LAK on r²SCAN geometries predicts that an O atom (bonded to 3 In and 1 Zn; 3.00 Å from the defect) at an O vacancy holding one H (charge -1; as H on metal; the missing O was bonded to 1 In and 3 Zn; nearest metals Zn at 1.9 Å, Zn at 2.0 Å, Zn at 2.1 Å, In at 2.2 Å and Zn at 3.1 Å) in a-InZnO (In:Zn = 1:3) (remark: such values missed their lab check; a learned potential made the glass; it may ionize in a larger cell; metals trap two of the electrons, and in HSE06 such forms are almost never as stable as charge +1) has a ¹⁷O quadrupolar coupling constant C_Q of -0.85 MHz. PBEsol gives Pt3/Rh(111) (lowest flat-lying form) a shortest intracluster Pt–Pt distance of 2.54 Å, a minimum distance to surface Rh atoms of 2.51 Å, a Bader net charge on the supported cluster (positive = electron-deficient) of -0.52 e, a net Hirshfeld spin moment of the cluster of 0.0 μ_B and a cluster adhesion energy referenced to the unrelaxed gas-phase cluster in its supported shape (positive means bound) of 10.17 eV. harmonic transition-state theory on RPBE//rev-vdW-DF2 gives Ti(CH$_{3}$CH(CH$_{3}$)O)4(ads) → Ti(CH$_{3}$CH(CH$_{3}$)O)3(ads) + CH$_{3}$CH(CH$_{3}$)O(ads) on C54-TiSi$_{2}$(111) (Si termination) precovered with 13.2 H atoms per nm² (1.82 nm² cell) (remark: the layer has a lower arrangement that the search missed; the saddle has no imaginary mode on a rigid slab; the surface itself rearranges; the search may have missed a lower arrangement of the layer; may include a further rebuilding of the surface; any barrier to entering the layer is left out; may be too fast, as any rise to the separated fragments isn't counted) a log10 of the probability of reaction per impinging gas molecule at 300 °C, provided the layer does not block it of -25.8. DD-RSH-CAM predicts that interstitial Fe in HfO2 (Pca21) (remark: a lower state may be missing; this method missed its lab check on levels) has a no-phonon line energy for electron trapping by the defect in charge state +3 of 4.00 eV, a Franck–Condon shift for electron capture at charge +3 of 1.23 eV, a mean phonon energy of the q → q − 1 electron-capture transition with q = +3 of 70 meV, a HR factor S, lower limit (e⁻ capture, charge state +3) of 17.5, a classical energy barrier to non-radiative electron capture by the defect in charge state +3 of 1.56 eV and a peak photon energy emitted if electron capture by the +3 charge state is radiative of 2.77 eV. r2SCAN gives a fluorine–vacancy defect pair (F$_{O}$–v$_{O}$) in sapphire (Al$_{2}$O$_{3}$) (net spin 1 μB at charge 0 and 0 μB at charge -1) (remark: such values missed their lab check) a photoluminescence linewidth at 0 K for recombination of a valence-band hole with the defect in charge state -1 of 0.73 eV. B3LYP-D4/C-PCM gives the second transition state in the aqueous cleavage of the B-O bond of B(OH)2-OSi(OH)3 (a cluster model of borosilicate glass) by HF (1 further explicit water, etchant at 1 mol/L, associative path; at this point: H transfer) a B–O distance to the leaving group of 1.460 Å and an imag. freq. (abs. value) of 210 cm^-1. harmonic transition-state theory on r²SCAN+rVV10//rev-vdW-DF2 predicts that Si$_{3}$H$_{8}$* + Cl* → SiH$_{3}$SiH$_{2}$SiH$_{2}$* + HCl* at the Si-terminated (110) facet of Mo$_{3}$Si with 8.9 Cl per nm² already preadsorbed (1.35 nm² cell) (remark: the same calculation in rev-vdW-DF2 missed its lab check on clean surfaces' barriers; the surface itself rearranges; the layer rearranges into a higher form than its reference, and a lower one may exist; an adsorbed state may be short-lived; the barrier may be too high, as the path starts above the reactants' lowest state) has a lg(k$_{rev}$/s⁻¹) at 300 °C, site-normalised, unit coverages of -19.0. optB86b-vdW on r²SCAN geometries predicts that interstitial gallium in Nb$_{2}$N (P$\bar{3}$1m) (remark: not checked against measurements; it pushes an atom of N off its site) has an E$_{sol}$(Ga) vs. bulk Ga of 4.37 eV. r2SCAN gives the 11 non-hydroxyl O atoms (those within 4 Å of the defect) at interstitial H (charge +1; as a hydroxyl; nearest metals Zn at 2.2 Å, Zn at 2.5 Å, In at 2.6 Å, In at 2.6 Å and In at 2.8 Å) in a-InZnO (In:Zn = 1:2) (remark: not checked against measurements; a learned potential made the glass; without the cell's charged background, about 0.2 eV higher per unit of positive charge) a mean initial-state O 1s core-level shift (CLS) in binding energy vs. the same atoms without the defect of 0.14 eV. r²SCAN+rVV10//rev-vdW-DF2 predicts that the reaction Ta(CH$_{3}$)$_{3}$Cl$_{2}$* → Ta(CH$_{2}$)(CH$_{3}$)$_{2}$Cl$_{2}$* + H* on Al-terminated Al$_{3}$Ta(110) precovered with 7.2 CH$_{3}$ per nm² (1.4 nm² cell) (remark: the same calculation in rev-vdW-DF2 missed its lab check on clean surfaces' barriers; the layer has a lower arrangement that the search missed; a lower path may have been missed) has a reaction barrier measured from the adsorbed reactant of 1.77 eV and a transition-state energy relative to the gas-phase reactant of 1.31 eV. r²SCAN on HSE06 geometries predicts that a mercury-on-tin substitution in rutile SnO$_{2}$ (P4$_{2}$/mnm) (charge -1, spin 1/2, about C2h symmetry, nucleus: O with 3 Sn at 2.05 to 2.08 Å, 4.69 Å from the atom with the most spin, mean of 2 alike) (remark: in a test radical the isotropic part was over 25% off the all-electron value) has an isotropic ¹⁷O hyperfine constant A$_{iso}$ of -11.0 MHz and a uniaxial hyperfine constant b of the oxygen-17 nucleus (A∥ = a + 2b) of -3.51 MHz. r2SCAN predicts that interstitial Al at the Si core of the basal 30° Shockley partial in SiC (P63mc) (4H polytype, Burgers vector 1/3⟨1-100⟩, line along ⟨11-20⟩, glide plane (0001), core structure: glide set, with its core atoms paired along the line, one defect per 12.3 Å of line) (remark: this method missed its lab check in Si) has a binding energy to the dislocation in charge state +3 (positive = attractive) of 1.35 eV, a binding energy to the dislocation in charge state +2 (positive = attractive) of 1.70 eV and a binding energy to the dislocation in charge state +1 (positive = attractive) of 2.08 eV.